Computed values

At the DFT (r2SCAN) level, an O atom (bonded to 1 In, 1 Ga and 1 Zn; 3.91 Å from the defect) at interstitial H (charge -1; as a hydroxyl; nearest metals Ga at 2.3 Å, Zn at 2.5 Å, Zn at 2.6 Å, In at 3.0 Å and Zn at 3.1 Å) in amorphous phase of InGaZnO4 (3 K/ps quench) (remark: such values missed their lab check; a learned potential made the glass; it may ionize in a larger cell; metals trap two of the electrons, and in HSE06 such forms are almost never as stable as charge +1) shows a ¹⁷O quadrupolar coupling constant C_Q of 5.58 MHz and an EFG tensor asymmetry of 0.34.